DFT results

r²SCAN predicts that an O atom (bonded to 1 Ga and 3 Zn at 1.91 to 2.19 Å) in underdense amorphous InGaZnO4 of density 5.53 g/cm³ (defect-free, quenched sample 5) (remark: such values missed their lab check; a learned potential made the glass) has a ¹⁷O quadrupole coupling constant (C_Q) of 4.24 MHz and an asymmetry η_Q of the quadrupole coupling tensor of 0.28.
HSE06 on r2SCAN geometries predicts that an O atom (bonded to 1 In and 2 Ga; 3.32 Å from the defect) at interstitial H (charge +1; as a hydroxyl; nearest metals Ga at 2.3 Å, Zn at 2.5 Å, In at 2.6 Å, In at 2.9 Å and Ga at 2.9 Å) in amorphous In-Ga-Zn oxide (In:Ga:Zn = 1:3:6) (remark: such values missed their lab check; a learned potential made the glass) has a ¹⁷O quadrupole coupling constant (C_Q) of 5.40 MHz.
r²SCAN gives an O atom (bonded to 1 In and 2 Zn; 3.24 Å from the defect) at an O vacancy holding two H (charge 0; as two H on metals; the missing O was bonded to 3 In; nearest metals In at 2.0 Å, In at 2.3 Å, In at 2.8 Å, Zn at 3.5 Å and Zn at 3.6 Å) in amorphous In-Zn oxide (In:Zn = 1:5) (remark: such values missed their lab check; a learned potential made the glass) a ¹⁷O quadrupole coupling constant (C_Q) of 3.71 MHz and an asymmetry η_Q of the quadrupole coupling tensor of 0.46.
LAK on r2SCAN geometries predicts that an O atom (bonded to 2 In and 2 Ga; 2.84 Å from the defect) at an O vacancy (charge +2; the missing O was bonded to 2 In and 1 Ga; nearest metals In at 2.1 Å, In at 2.2 Å, Ga at 2.2 Å, In at 3.2 Å and In at 3.9 Å) in a-InGaZnO (In:Ga:Zn = 4:1:1) (remark: such values missed their lab check; a learned potential made the glass) has a ¹⁷O quadrupole coupling constant (C_Q) of -2.99 MHz.